Calculated properties

Compound & Symmetry & Case & Method & Remark & Result \\
\hline
rhombohedral SnHfMg2O6 & R3, No. 146 & neutral Sn vacancy, 40-atom host supercell & PBEsol & - & total magnetization of the cell 4 μ_B; maximum local spin moment 0.587 μ_B \\
tetragonal CuGdOSe & P4/nmm, No. 129 & Se-site As, sublattice concentration 1/8 & HSE06 & doubtful & total magnetization of the cell 55 μ_B \\
monoclinic Cd2Mg2S3Se & Cm, No. 8 & neutral Mg vacancy (next to 3 S and 1 Se), 32-atom host supercell & AM05 & doubtful: the moment doesn't fit the electron count, so bands are partly filled on this k-mesh & total magnetization of the cell 1.775 μ_B; maximum local spin moment 0.267 μ_B \\
Ca3V2O8 & C2/m & Zr substituting for V, 1 in 8 & r2SCAN+D3(BJ)-ATM & - & total magnetization of the cell 1 μ_B; maximum local spin moment 0.676 μ_B \\
tetragonal HfMnAs2O8 & I-4m2, No. 119 & neutral As vacancy (site 1 of 2), 36-atom host supercell & mTASK & not the ground state & total magnetization of the cell 10 μ_B; maximum local spin moment 4.456 μ_B \\
monoclinic Ni4Pt3Co2Fe3 & Pm, No. 6 & neutral Co vacancy (next to 4 Fe, 5 Ni and 3 Pt), 24-atom host supercell & HSE06 & doubtful: the cells may be in different spin or electronic states, so their differences needn't come from the stated change & total magnetization of the cell 34.81 μ_B \\
Zr2PdS4 & I41/amd & B substituting for S, 1 in 16 & r2SCANh & doubtful & total magnetization of the cell 1 μ_B \\
Ni8N & Fm-3m & Fe substituting for Ni (13-fold site), 1 in 32 & HISS & doubtful: the cells may be in different spin or electronic states, so their differences needn't come from the stated change & total magnetization of the cell 23.46 μ_B; maximum local spin moment 3.050 μ_B \\